LDA run on Zr₃Ti₃V₄Si₆ in Amm2, no. 38, neutral vanadium self-interstitial, supercell of 32 atoms finished: D(E) averaged from about 0.4 eV below to about 0.4 eV above E_F = 0.645 states/eV per atom
PET-MAD-S 1.6 (machine-learned potential) run on Cu₂HfS₃ in P2₁/m, no. 11 finished: formation energy = -1.06 eV per atom
PET-OMat-S (machine-learned potential) run on Fe₅CoPt₄ in Pmmm, no. 47 finished: cell volume per atom = 13.5 Å³ per atom
SevenNet-0 (machine-learned potential) run on Ca₃Ag₂Zn₇ in R3̄m, no. 166 finished: min. optical phonon freq. at Γ (imag. as negative) = 47.35 1/cm
r2SCAN+SOC run on CaMg₂La in Fm3̄m, no. 225, neutral antisite magnesium on the calcium sublattice, 32-atom supercell, referenced to the pure elements (remark: doubtful: it includes the strain energy of another functional's geometry) finished: formation energy E_f = 0.18 eV
PET-OMat-S (machine-learned potential) run on Fe₄CoAl in P4/mmm, no. 123 finished: shear modulus (VRH average) = 79.76 GPa, Young's modulus (Voigt–Reuss–Hill average) = 199.9 GPa, second-order elastic constant C11 = 192.1 GPa, second-order elastic constant C12 = 95.90 GPa, second-order elastic constant C13 = 108.9 GPa, second-order elastic constant C33 = 207.8 GPa
r²SCAN run on Pd₉Au₂Zn in P4/mmm, no. 123 finished: a-axis lattice constant = 3.948 Å, c = 11.69 Å
HSE06 run on BaCaAsP in P3m1, no. 156 finished: ρ_calc = 3.893 g/cm^3, average nearest-neighbor distance = 2.776 Å, mean nearest-neighbour distance of As = 2.414 Å, mean nearest-neighbour distance of P = 2.414 Å